* HfGa (I41/amd): r²SCAN nearest-neighbour spacing d(Ga–Ga) 2.50 Å, Hf–Ga nearest-neighbor distance 2.77 Å
* Y2MnRh3Ge4 (P-4m2): r²SCAN N(E_F) 0.50 per eV per atom
* rock-salt MnTe (Fm-3m): r2SCAN+rVV10 shifted to the HSE06 gap coefficient of direct absorption for 589 nm light 8.2 per μm, ideal solar cell efficiency for a 0.5 μm thick absorber with direct absorption only 9.7 %
* (NH4)2Ge7O15 (C2/c): r2SCAN shifted to the HSE06 gap optical absorption edge at 1 μm⁻¹ (direct transitions only) 5.51 eV, computed onset–gap separation (E_onset − E_gap) 0.62 eV, optical absorption edge at 10 μm⁻¹ (direct transitions only) 6.25 eV, coefficient of direct absorption for 589 nm light 0.00 per μm, ideal solar cell efficiency for a 0.5 μm thick absorber with direct absorption only 0.0 %
* RbIBrF (R3m): r2SCAN+rVV10 electron density-of-states effective mass 0.80 m₀, 300 K effective density of conduction-band states N_C 1.8e+19 cm^-3, energy separation between the two lowest conduction bands 3.11 eV, m_h 3.4 m₀, effective hole mass for density of states calculations 5.5 m₀, effective density of states for holes at room temperature 3.3e+20 cm^-3
* MgCr2Pd8 (C2/m): r²SCAN average Mg Bader charge 1.61 e, average Cr Bader charge 0.95 e, average Pd Bader charge -0.44 e
* GeSi15 (P-1): r²SCAN bandgap pressure coefficient α_P -17.5 meV/GPa, computed bandgap volume deformation potential α_V 1.67 eV, K 95.5 GPa
* Te (R-3): r2SCAN+rVV10 nearest-neighbour spacing d(Te–Te) 2.86 Å
* AlTaO4 (I4_1/a): r2SCAN + spin-orbit coupling spin splitting ΔE_VB 0.00 meV, VB spin-splitting coefficient α 0.00 eV Å, conduction band spin-splitting energy 0.00 meV, conduction-band spin-splitting coefficient α 0.00 eV Å
* Au4In2SnSb (Fmmm): r²SCAN zz component of the In electric-field-gradient tensor in its principal axis system 3.88 ×10²¹ V/m², electric field gradient asymmetry η at the indium nucleus 0.85, abs(C_Q) for In 72.5 MHz, max. NQR freq. (In) 11.3 MHz, zz component of the Sn electric-field-gradient tensor in its principal axis system 6.07 ×10²¹ V/m², electric field gradient asymmetry η at the tin nucleus 0.55
* C10H14N2O6 (C2): r2SCAN+rVV10 average C Bader charge 0.70 e, average H Bader charge 0.20 e, average O Bader charge -1.20 e, average N Bader charge -1.29 e
* Ir2(SO4)3 (R-3): r²SCAN m_e* in the ab plane 4.3 m₀, m_e* along c 4.5 m₀
* Ca3Pd2Cu7 (R-3m): r²SCAN elastic stiffness constant C11 135 GPa, elastic stiffness constant C12 68.3 GPa, elastic stiffness constant C13 65.4 GPa, elastic stiffness constant C33 154 GPa, elastic stiffness constant C44 34.2 GPa, elastic stiffness constant C14 3.5 GPa
* TiZnGa2 (P4/mmm): r²SCAN (remark: metallic, and in good metals electrons carry most of the heat) κ_el at room temperature from the Wiedemann–Franz relation 94 W/mK, bulk-to-shear modulus ratio 1.52, longitudinal wave velocity 5.59 km s⁻¹, transverse sound velocity 3.31 km s⁻¹, average sound velocity 3.67 km s⁻¹, Debye characteristic temperature 444 K, κ_L,min 1.1 W/mK
* C7H5F2NO (P2_1/c): r2SCAN+rVV10 abs(C_Q) for N 3.02 MHz, max. NQR freq. (N) 2.51 MHz
* TlRh(CO3)2 (R-3): r²SCAN C 2p electron count per atom (filled states) 1.4, DOS-weighted average of E − E_VBM over occupied C 2p states -7.39 eV, O 2p electron count per atom (filled states) 4.7, DOS-weighted average of E − E_VBM over occupied O 2p states -4.67 eV
* K5AgP2 (P6_3/mmc): r2SCAN+rVV10 Ag–P nearest-neighbor distance 2.40 Å, K–P nearest-neighbor distance 3.22 Å, K–Ag nearest-neighbor distance 3.24 Å
* LaScTe3 (Pnma): r2SCAN+rVV10 bandgap pressure coefficient α_P -32.4 meV/GPa, computed bandgap volume deformation potential α_V 1.60 eV, computed dE_g^dir/d ln V 1.60 eV, K 49.3 GPa
* C12H22N2O3S (Pc): r2SCAN+rVV10 shifted to the HSE06 gap long-wavelength refractive index 1.66, optical dielectric constant 2.77, optical constant n at 589 nm 1.69, long-wavelength birefringence 0.206, birefringence at a wavelength of 589 nm 0.244, Abbe number V_d 28
* LiSbTeO6 (P-31c), 121Sb Mössbauer spectrum: r²SCAN isomer shift at Sb nuclei (InSb standard) 7.88 mm/s, antimony nuclear quadrupole coupling e²Qq -2.98 mm/s, zz component of the Sb electric-field-gradient tensor in its principal axis system 6.80 ×10²¹ V/m², electric field gradient asymmetry η at the antimony nucleus 0.00
* Au7Zn3 (C2/m): r²SCAN (ρλ)_max (worst transport axis) 12.0 ×10⁻¹⁶ Ω m²
* CmNi2Pt3 (P6/mmm): r²SCAN (ρλ)_max (worst transport axis) 11.9 ×10⁻¹⁶ Ω m², spin polarization P of the electric current 8 %
* La6RhIrIn2 (R-3): r²SCAN N(E_F) 0.83 per eV per atom
* Ca2Pt4Al3Ge (P-4m2): r²SCAN Ge 4p electron count per atom (filled states) 3.0, germanium 4p band centre (filled states only, Fermi level at zero) -3.80 eV
* RbTaCl6 (C2/c): r2SCAN+rVV10 volume per atom 26.7 Å3/atom
* V4Ru5Si (P4/mmm): r2SCAN + spin-orbit coupling magnetocrystalline anisotropy constant 0.12 MJ/m³, magnetocrystalline anisotropy energy 0.026 meV per magnetic atom, magnetic anisotropy field H_K 1.1 T, magnetic hardness parameter κ 1.41, upper bound on (BH)_max 16 kJ/m³, total spin magnetisation (μ₀M_spin) 0.28 T
* RbPuSn2Br8 (P-1): HSE computed minimum direct band gap 3.01 eV
* SrLa2Se4 (Cmcm): r2SCAN+rVV10 abs(C_Q) for La 25.2 MHz, max. NQR freq. (La) 5.31 MHz
* KMnPO3F3 (P2_1/c): r2SCAN+U Curie temperature T_C 13 K, mean-field transition temperature T_MF 32 K, Curie–Weiss temperature 32 K, bandwidth of spin-wave excitations 7.9 meV, quadratic spin-wave dispersion coefficient 5.3 meV Å², exchange constant A 0.07 pJ/m
* YRh4Ga2 (Pnma): r²SCAN mean atoms-in-molecules (AIM) basin volume for Y 13.5 Å^3, mean atoms-in-molecules (AIM) basin volume for Rh 17.9 Å^3, mean atoms-in-molecules (AIM) basin volume for Ga 11.9 Å^3
* RhIrPt2 (P4mm): r²SCAN volume-specific absorption cross-section σ_abs/V of a small sphere in H₂O (400–700 nm) 8.0 μm²/μm³, volume-specific absorption cross-section σ_abs/V of a small sphere in H₂O (700–1350 nm) 1.5 μm²/μm³
* Sc5PTe4 (R-3m): r²SCAN volume-specific absorption cross-section σ_abs/V of a small sphere in H₂O (400–700 nm) 13 μm²/μm³, volume-specific absorption cross-section σ_abs/V of a small sphere in H₂O (700–1350 nm) 19 μm²/μm³